Simulation summary

- S diffusion along the Σ11 (113)[1-10] symmetric tilt grain boundary in fcc Cu: r2SCAN (remark: this method missed its lab check) ΔE for moving the solute from its most stable bulk Cu site to the segregation site (negative = downhill) -0.37 eV